| crystal | space group | case | method | work function [eV] |
|---|---|---|---|---|
| Ca3 Cu1 Pd2 | Pnma, orthorhombic | (101) face | DFT (r2SCAN) | 2.7 |
| La1 Mg2 Ni9 | R-3m, rhombohedral | (11-20) face | DFT (r2SCAN) | 3.8 |